Calculated properties

At the r2SCAN+rVV10 level, the reaction C-H* + RuO4 → C-(RuO4·H)* on α-cristobalite SiO<sub>2</sub>(101) with a surface OCH<sub>3</sub> density of 4.9 nm⁻² (in-plane cell area 1.63 nm²) (remark: this method missed its lab check on barriers) shows an activation barrier (from the adsorbed state) of 0.95 eV and a transition-state energy (relative to the separated reactants) of 0.43 eV. According to optB88-vdW//r2SCAN+rVV10, the reaction N-H* + Ru(PhEt)(Et-chd) → N-Ru(PhEt)(Et-chd·H)* (Ru(PhEt)(Et-chd) = (1-ethyl-1,4-cyclohexadiene)(ethylbenzene)ruthenium) on non-crystalline Si<sub>3</sub>N<sub>4</sub> with areal densities of 4.3 F and 4.3 NH per square nanometre (in-plane cell area 1.16 nm²) (remark: r2SCAN+rVV10 missed its lab check on barriers; a lower path may exist; crowded by its periodic images; its edge-sharing tetrahedra may be unusually reactive; one patch of a glass that a learned potential made; the saddle may be that of another motion; the slab has a lower form) has an activation barrier (from the adsorbed state) of 1.57 eV. According to HSE06-D3(BJ)//r2SCAN+rVV10, the reaction Ru(EtCp)* + H2 → RuH* + EtCpH on AlN(0001), with NH2 on three in four of the top Al atoms and NH3 on the rest, carrying the product of N-H* + Ru(EtCp)(dmpd) → N-Ru(EtCp)* + Hdmpd (in-plane cell area 1.00 nm²) (remark: not checked against measurements; a lower path may exist; a structure isn't fully relaxed; the polar slab has an unscreened field; the precursor's own reaction is doubtful; the saddle covers only part of the step; the saddle may be that of another motion) has an activation barrier (from the adsorbed state) of 2.12 eV and a transition-state energy (relative to the separated reactants) of 1.98 eV. At the rev-vdW-DF2//r2SCAN+rVV10 level, the reaction Hf(MeCp)2Me(OMe) → C14H19HfO* + H* (by C-H scission; Hf(MeCp)2Me(OMe) = methoxo(methyl)bis(methylcyclopentadienyl)hafnium) on bare TiSi<sub>2</sub> (C54) (001) (in-plane cell area 1.57 nm²) (remark: r2SCAN+rVV10 missed its lab check on barriers; a lower, reacted state exists; the saddle may be that of another motion; the slab has a lower form) shows an activation barrier (from the adsorbed state) of 0.23 eV. According to rev-vdW-DF2//r2SCAN+rVV10, the reaction LaCp3 → La(C5H5)2* + C5H5* (LaCp3 = tris(cyclopentadienyl)lanthanum) on amorphous HfO<sub>2</sub> with 6.7×10¹⁴ OH/cm² (in-plane cell area 1.19 nm²) (remark: r2SCAN+rVV10 missed its lab check on barriers; one patch of a glass that a learned potential made) has an activation barrier (from the adsorbed state) of 0.74 eV and a transition-state energy (relative to the separated reactants) of -0.57 eV. At the r2SCAN+rVV10 level, the reaction [C6H5O3P]H* + MoCl5 → [C6H5O3P]MoCl4* + HCl at a full inhibitor layer of phenylphosphonic acid (bound by PhPO3H2 → PC6H6O3* + ½ H2; 4.5 per nm²), less one molecule per cell, on TiN (100), bare (in-plane cell area 1.78 nm²) (remark: not checked against measurements; an unconfirmed saddle; the adsorbed precursor is ionized, so this holds only at about one per cell) shows an activation barrier (from the adsorbed state) of 2.19 eV. At the rev-vdW-DF2//r2SCAN+rVV10 level, the reaction MoOCl3* + H2 → MoHCl3(OH)* on disordered RuO2 layer on Ru(0001), with 3.8 OH per nm² (a model of ruthenium's native oxide), carrying the product of O-H* + MoOCl4 → O-MoOCl3* + HCl (in-plane cell area 1.57 nm²) (remark: not checked against measurements; its electronic state is in doubt; one patch of a glass that a learned potential made) shows an activation barrier (from the adsorbed state) of 1.25 eV, a transition-state energy (relative to the separated reactants) of 1.16 eV and a reaction energy (from the separated reactants to the adsorbed products) of 0.37 eV. According to rev-vdW-DF2//r2SCAN+rVV10, the reaction Cu(hfac)2 → Cu(hfac)* + hfac* (Cu(hfac)2 = bis(hexafluoroacetylacetonato)copper) at a full inhibitor layer of aniline (bound by aniline → C6H6N* + ½ H2; 5.4 per nm²) on bare Cu(111) (1.48 nm² cell) (remark: not checked against measurements; a lower path may exist; an inhibitor lifts off the surface, over an unknown barrier; crowded by its periodic images; from a constrained structure, not a true saddle; includes a rearrangement of the surface; the inhibitors move aside, over an unknown barrier) has an activation barrier (from the adsorbed state) of 6.93 eV. At the optB88-vdW//r2SCAN+rVV10 level, the reaction CH3O3S* + H2 → MeSO3H + H* at a full inhibitor layer of methanesulfonic acid (bound by MeSO3H → CH3SO3* + ½ H2; 5.9 per nm²) on clean Mo(110) (in-plane cell area 1.54 nm²) (remark: r2SCAN+rVV10 missed its lab check on layers' densities and losses; a higher saddle may lie on the way; an unconfirmed saddle) shows an activation barrier (from the adsorbed state) of 1.13 eV, a transition-state energy (relative to the separated reactants) of 0.93 eV and a largest barrier from a minimum on the path itself of 1.33 eV. At the rev-vdW-DF2//r2SCAN+rVV10 level, the reaction pyridine → C5H4N* + H* (by C-H scission, on the surface's metal atoms) on bare cubic TaN(100), distorted (1.54 nm² cell) (remark: r2SCAN+rVV10 missed its lab check on barriers; a structure isn't fully relaxed; its electronic state is in doubt; the ideal slab's distortion is peculiar to this cell) shows an activation barrier (from the adsorbed state) of 1.28 eV and a transition-state energy (relative to the separated reactants) of -0.95 eV. At the r2SCAN+rVV10 level, the reaction O-H* + Ru(EtCp)2 → O-Ru(EtCp)* + EtCpH (Ru(EtCp)2 = bis(ethylcyclopentadienyl)ruthenium) on hydroxylated (0001) face of hexagonal La<sub>2</sub>O<sub>3</sub> at an areal OH density of 10.0 nm⁻² (in-plane cell area 1.20 nm²) (remark: this method missed its lab check on barriers; the slab has a lower form; the surface has many forms, and lower ones may exist) shows an activation barrier (from the adsorbed state) of 2.30 eV and a transition-state energy (relative to the separated reactants) of 1.30 eV. At the rev-vdW-DF2//r2SCAN+rVV10 level, the reaction Hf(NMe2)4 → C8H23HfN4* + H* (by C-H scission; Hf(NMe2)4 = tetrakis(dimethylamido)hafnium) at a full inhibitor layer of (dimethylamino)trimethylsilane (bound by SiMe3(NMe2) → SiC5H14N* + ½ H2; 2.2 per nm²), less one molecule per cell, on clean Ru(10-10) (in-plane cell area 0.92 nm²) (remark: not checked against measurements; crowded by its periodic images; its electronic state is in doubt; r2SCAN+rVV10's magnetism here may be an artefact) shows an activation barrier (from the adsorbed state) of 0.47 eV.